Simulation summary

1. layered hexagonal (held flat) Al0.67Sc0.33N with Mg on 8.33% of the cation sites and Si on 8.33% of the cation sites, stress-free, one quasi-random Al24Sc16Si4Mg4N48 cell: r2SCAN+rVV10 ECN of Mg 4.7, average bond distance of Mg to its bonded neighbors 2.104 angstrom, ECN of N 4.4, average bond distance of N to its bonded neighbors 2.004 angstrom